Simulation summary

| Compound | Space group | Case | Functional | Shortest O–Zn interatomic distance [Å] | Bond-stretching force constant k between O and its nearest Zn neighbor [eV/Å²] | Interatomic separation r(O-In) for the 3 In atoms closest to O [Å] | Stretching force constant between oxygen and each of its 3 nearest indium atoms [eV/Å²] |
|---|---|---|---|---|---|---|---|
| ZnInGaO4 | R3m, no. 160 | ordered model, (1 Zn + 3 In)-coordinated O site | GGA-PBEsol | 1.97 | 5.4 | 2.19 | 4.2 |